When the etch step *NH2 + *NH → *N + NH3(g) (NH3 forming from NH2 and a neighbouring NH; once the site has reacted with 3 HF) on bare GaN(10-10) (0.99 nm² cell) is calculated with rev-vdW-DF2//r²SCAN+rVV10 (remark: not checked against measurements; a better way to the gas may need less), the E_des of the gaseous product is 1.73 eV.
When an ordered monolayer of the thiol C11H22S (R-SH → RS* + ½ H2, R = undec-10-enyl) on clean W(110) (2-molecule cell, 4.04 molecules/nm²) is calculated with optB88-vdW on rev-vdW-DF2 geometries (remark: not checked against measurements; noisy by about 0.05 eV), the surface work function prior to functionalisation is 5.07 eV.
We ran DFT-HSE06 on one H sitting in an O vacancy of amorphous In-Zn oxide having In:Zn = 1:1 (mean over 3 sites in a 1 In + 2 Zn environment) (remark: a learned potential made the glass; not checked against measurements; leaves out levels buried in the valence band; some of its traps are shallow in r2SCAN, and may ionise in a larger cell) and found that its occupied defect-state KS energy minus CBM energy, charge -1 is -0.26 eV.
When the reaction Si2H6(g) + Cl* → SiH3* + SiH3Cl(g) (exchange with a surface group; the two bonds swap partners) at a surface Ge atom next to Ge on Cl/Si(001)-(2×1) (2.36 nm² simulation cell) is calculated with rev-vdW-DF2//r²SCAN+rVV10 (remark: not checked against measurements), the transition-state energy relative to the adsorbed state is 2.00 eV, the E_TS − E(separated reactants) is 1.78 eV and the reverse activation barrier measured from the adsorbed final state is 2.28 eV.
We ran harmonic transition-state theory on RPBE//rev-vdW-DF2 on the elementary step CH₃CH₂CH₂C* + * → CH₂CH₂CH₂C* + H* on Ru(0001) and found that its log10 of the forward rate constant in s⁻¹ at 200 °C is 3.6, its log10 of the forward rate constant in s⁻¹ at 300 °C is 5.0, its log10 of the forward rate constant in s⁻¹ at 400 °C is 6.1 and its log10 of the reverse reaction rate per site in s⁻¹ at unit coverages and 300 °C is 6.0.
When the gas-phase reaction Mo(CO)₃(PF₃)⁻ → Mo(CO)₃⁻ + PF₃ is calculated with ωB97M-V//ωB97X-D3(BJ) (remark: not checked against measurements), the ΔE_diss(0 K) is 2.06 eV.
We ran DFT-PBEsol on TlCu2S2 (I4/mmm) (r2SCAN structure) and found that its ⟨v_F⟩ is 3.63 ×10⁵ m/s.
When atomic Si adsorbed on Si/Ti-terminated Ti₅Si₃(0001) (periodic surface cell of 1.44 square nanometres) is calculated with r²SCAN+rVV10//rev-vdW-DF2 (remark: not checked against measurements; run without spin, with rev-vdW-DF2's change with spin added; the program warned about an electronic state), the integral formation energy per adsorbate at 0.7 nm⁻², SiH₄(g)/H₂(g) references is -0.38 eV, the integral formation energy per adsorbate at 2.1 nm⁻², SiH₄(g)/H₂(g) references is -0.34 eV, the integral formation energy per adsorbate at 4.2 nm⁻², SiH₄(g)/H₂(g) references is -0.31 eV, the integral formation energy per adsorbate at 6.3 nm⁻², SiH₄(g)/H₂(g) references is -0.31 eV and the integral formation energy per adsorbate at 16.7 nm⁻², SiH₄(g)/H₂(g) references is -0.32 eV.
When a Zn atom (bonded to 4 O; 3.23 Å from the defect) at an O vacancy holding one H (charge +1; as H on metal; the missing O was bonded to 1 In and 2 Ga; nearest metals In at 2.0 Å, Ga at 2.7 Å, Ga at 2.9 Å, Zn at 3.2 Å and Zn at 3.3 Å) in amorphous InGaZnO4 of low density (4.75 g/cm³) is calculated with LAK on r²SCAN geometries (remark: such values missed their lab check; a learned potential made the glass; includes a lasting rearrangement of the glass; the sign means little, as η is near 1), the QCC C_Q for Zn-67 is 28.3 MHz.
When the gas-phase reaction MgH2 + NH3 → MgH(NH2) + H2 is calculated with r²SCAN-D4//PBE0-D3(BJ) (remark: not checked against measurements; the barrier from the reactants' complex may be much higher), the Δ‡H (one step, 298 K, from separated reactants) is -9.7 kJ mol⁻¹.
We ran r²SCAN+rVV10 on O2 adsorbed on bare monoclinic ZrO2(-111) (coverage 0.75 per nm², intact) and found that its adsorbate net charge from Bader analysis is -0.02 e, its VL shift upon adsorption is -0.13 eV and its absolute net spin population of the adsorbate from Hirshfeld analysis is 1.94 μ_B.
When a recoiling Si atom in Si (Fd3̄m) (single 17.2 eV recoil along [1 0.31 -0.38] in a 144-atom cell at 0 K, 4-fold Si coordination, launched 56° from the vector to a bonded neighbour, initial line of flight passing 0.2 Å from the Si atom 4.5 Å ahead) is calculated with r²SCAN molecular dynamics, the instantaneous KE of the primary recoil (t = 38.88 fs) is 1.00 eV, the instantaneous KE of the primary recoil (t = 55.01 fs) is 0.63 eV and the instantaneous KE of the primary recoil (t = 84.07 fs) is 0.06 eV.
When SiGe (space group F-43m) doped with 2.2×10²⁰ cm⁻³ Ga occupying 0.926% of the Si sublattice (ordered alloy, neutral dopants in a periodic supercell, undoped r2SCAN lattice parameters, without SOC) is calculated with DFT-r2SCAN (remark: not checked against measurements), the hole–dopant coupling strength (RMS matrix element × cell volume, Δk = 0.38 Å⁻¹, 0.14 eV from the VBM) is 95 eV Å³.
When gaseous LaCp2 (name: bis(cyclopentadienyl)lanthanum) is calculated with ωB97M-V//ωB97X-D3(BJ), the La(5d) character of the hole left by vertical ionisation is 61 %, the La(6s) character of the hole left by vertical ionisation is 26 %, the C(2p) character of the hole left by vertical ionisation is 7 %, the proportion of the orbital vacated on vertical ionisation lying outside the occupied shells of the free atoms is 6 % and the r_rms of the orbital vacated on vertical ionisation is 2.2 Å.
When (2,4-dimethylpentadienyl)(ethylcyclopentadienyl)ruthenium adsorbed on a full inhibitor layer of acetic acid (bound by AcOH → C2H3O2* + ½ H2; 5.6 per nm²) on pristine TiN(100) (10 Pa gas pressure, 1.78 nm² cell) is calculated with transition-state theory on optB88-vdW//r²SCAN+rVV10 (remark: not checked against measurements; its electronic state is in doubt; with estimated vibrations), the common logarithm of the fraction of sites occupied by the intact molecule at equilibrium at 250 °C, disregarding reactions is -8.6.
We ran rev-vdW-DF2 on the coherent Ni/TiC(100) film-substrate system, with Ni strained to the bare substrate (remark: the same calculation in r2SCAN+rVV10 missed its lab check on wetting) and found that its formation energy per atom of monolayer 1 relative to the unstrained bulk metal (negative = wetting) is 0.70 eV, its differential formation energy per atom of monolayer 2 (reference: unstrained bulk metal) is 0.03 eV, its differential formation energy per atom of monolayer 3 (reference: unstrained bulk metal) is -0.01 eV and its formation energy of the first monolayer per unit area, from the bulk metal and the bare substrate is 1.20 J m-2.
When gaseous AlCl(AsH3) (name: (arsine)chloroaluminium) is calculated with r²SCAN-D4//ωB97X-D3(BJ) (remark: not checked against measurements), the ionisation energy (vertical) is 8.16 eV, the AIE is 7.41 eV, the electron affinity (adiabatic) is 0.54 eV and the anion VDE is 0.77 eV.
When an O atom (neighbours Zn at 1.99 Å (which has 4 O), Zn at 2.05 Å (4 O), In at 2.12 Å (5 O), In at 2.20 Å (6 O)) in a-In–Ga–Zn–O with cation ratio In:Ga:Zn = 5:1:6 (quenched sample no. 1, free of defects, convolved with a 1 eV broadening function, energies calibrated on the observed peak of ZnO) is calculated with LAK with a full core hole on r²SCAN geometries (remark: such values missed their lab check; a learned potential made the glass), the O K-edge absorption onset at a cross section of 0.25 Mb is 531.86 eV, the centroid energy of the O K-edge absorption spectrum between 528 and 548 eV is 538.42 eV, the O K-edge NEXAFS peak position (1st of 2) is 534.2 eV and the energy of the 2nd of 2 peaks in the O K-edge XANES is 538.4 eV.
We ran DFT-HSE06 on a Si vacancy near the interface of SiO2 on 4H-SiC(11-20) (5.3 Å into the 4H-SiC from interface 2, at a site bonded to 4 C) (remark: one site in one model; the defect moves or rebonds away from this site) and found that its total spin magnetization in charge state +2 is 0.00 μ_B and its d_min(C–C) across the vacancy, q = +2 is 1.51 Å.
When the aqueous cleavage of the Sb-O bond of Sb(OH)2-OSb(OH)2 (a cluster model of the native oxide of a III-V compound of Sb) by acid hydrolysis with H3O⁺ (1 M etchant, 3 more waters treated explicitly, associative channel) is calculated with PBE0-D3(BJ)/SMD//B3LYP-D4 (remark: this method missed its lab check; probably too high, as the hydronium must stay beside the bond), the reactant-complex free energy at 25 °C, referenced to the free reactants is 8.9 kJ mol⁻¹, the free energy of intermediate 1 (adduct) at 25 °C with respect to the separated reactants is 6.6 kJ mol⁻¹, the ΔG‡(TS2, H transfer) measured from the separated reactants at 25 °C is 16.8 kJ mol⁻¹, the Gibbs free energy of the second intermediate (adduct) relative to the separated reactants at 25 °C is 16.3 kJ mol⁻¹, the Gibbs energy ΔG of transition state 3 (hydrogen transfer step) with respect to infinitely separated reactants at 25 °C is 10.1 kJ mol⁻¹ and the Gibbs free energy of the third intermediate (adduct) relative to the separated reactants at 25 °C is 7.5 kJ mol⁻¹.
We ran LDA on r²SCAN+rVV10 geometries on 180° domain wall on (010) in ferroelectric orthorhombic Pca2_1 HfO₂ with F substituted for O at the wall (tetragonal order parameter of equal sign on both sides, polar layers in registry, charge q = +1, defect at (0.25, 0.25, 0.25) referred to the nonpolar parent cell, O site (CN 4), 53 Å² of wall per defect, wall moves by O shifting within its tetrahedral cation cage) (remark: not checked against measurements; uncorrected for its images' field, which can attract the wall) and found that its energy barrier for the domain wall to step through the defect in the easier direction is 0.014 eV, its migration barrier for the domain-wall step through the defect, harder direction is 0.422 eV, its overall barrier to wall passage through the defect, lower-barrier direction is 0.695 eV and its ΔE_barrier for the DW to pass the defect, overall, harder direction is 0.696 eV.
We ran HSE06 on r²SCAN geometries on an O atom (of a hydroxyl; neighbours Zn at 2.02 Å (which has 5 O), Zn at 2.03 Å (4 O), In at 2.45 Å (6 O); H at 0.973 Å; 0.97 Å from the defect) at interstitial H (charge +1; as a hydroxyl; nearest metals Zn at 2.4 Å, In at 2.5 Å, Zn at 2.5 Å, In at 2.6 Å and In at 2.6 Å) in amorphous In-Ga-Zn oxide (In:Ga:Zn = 4:2:3) (remark: such values missed their lab check; a learned potential made the glass) and found that its ¹⁷O C_Q is -6.28 MHz and its EFG asymmetry parameter η is 0.45.
We ran PBE0-D3(BJ)//ωB97X-D3(BJ) on the gas-phase reaction Hf(N(CH3)2)3Cp + Si(NH2)4 → Hf(NHSi(NH2)3)(N(CH3)2)2Cp + HN(CH3)2 (second reactant: a molecular model of an amino group; surface modeled: silicon nitride) (remark: not checked against measurements; the new group bends back onto the metal, which a surface may not allow) and found that its enthalpy change from reactants to products at 298 K is -19.9 kJ mol⁻¹.
When a B-on-As substitution (BAs) in Al1 As1 (using elemental reference phases for the atomic chemical potentials) is calculated with r²SCAN with HSE06 band edges (remark: not checked against measurements), the formation energy (E_F = E_g/2) is 3.39 eV and the stable charge state q at midgap E_F is -2 e.